{"formula": "rhombohedral In2Ga2SSe3", "sg": "R3m, rhombohedral", "case": "-1.6% biaxial strain in the (0001) plane", "xc": "PBE+D3(BJ)", "ε_⊥ (normal to the (0001) plane) [%]": 1.103}
{"formula": "trigonal ZnPb2SnO5", "sg": "P3m1, trigonal", "case": "+1.6% biaxial strain in the (0001) plane", "xc": "rev-vdW-DF2", "ε_⊥ (normal to the (0001) plane) [%]": -1.960}
{"formula": "rhombohedral Nb3WMo3", "sg": "R3m, rhombohedral", "case": "+1% biaxial strain in the (0001) plane", "xc": "r2SCAN meta-GGA", "ε_⊥ (normal to the (0001) plane) [%]": -0.725}
{"formula": "delta-tungsten mononitride", "sg": "P-6m2, hexagonal", "case": "+2% biaxial strain in the (0001) plane", "xc": "DFT (PBEsol)", "ε_⊥ (normal to the (0001) plane) [%]": -1.505}
{"formula": "CdZn3S3Se", "sg": "R3m", "case": "+3% biaxial strain in the (0001) plane", "xc": "DFT (PBEsol)", "ε_⊥ (normal to the (0001) plane) [%]": -2.121}
{"formula": "rhombohedral Yb2RbTlS2Se2", "sg": "R3m, rhombohedral", "case": "-2.4% biaxial strain in the (0001) plane", "xc": "DFT (PBEsol)", "ε_⊥ (normal to the (0001) plane) [%]": 2.234}
{"formula": "Ga2TeSe", "sg": "P3m1", "case": "-1.2% biaxial strain in the (0001) plane", "xc": "PBE+D3(BJ)", "ε_⊥ (normal to the (0001) plane) [%]": 0.768}
{"formula": "rhombohedral Mg5Zn3O8", "sg": "R3m, rhombohedral", "case": "-0.75% biaxial strain in the (0001) plane", "xc": "DFT (PBEsol)", "ε_⊥ (normal to the (0001) plane) [%]": 0.408}
{"formula": "D019 yttrium trialuminide", "sg": "P6_3/mmc, hexagonal", "case": "-2.4% biaxial strain in the (0001) plane", "xc": "DFT (PBEsol)", "ε_⊥ (normal to the (0001) plane) [%]": 1.632}
{"formula": "TaMo3S8", "sg": "P-6m2", "case": "+1.5% biaxial strain in the (0001) plane", "xc": "PBE+D3(BJ)", "ε_⊥ (normal to the (0001) plane) [%]": -0.403}
{"formula": "rhombohedral ZrTi4N5", "sg": "R-3m, rhombohedral", "case": "+1.6% biaxial strain in the (0001) plane", "xc": "DFT-LDA", "ε_⊥ (normal to the (0001) plane) [%]": -1.228}
{"formula": "rhombohedral Mg3Pb5S7Se", "sg": "R3m, rhombohedral", "case": "-0.8% biaxial strain in the (0001) plane", "xc": "r2SCAN meta-GGA", "ε_⊥ (normal to the (0001) plane) [%]": 0.665}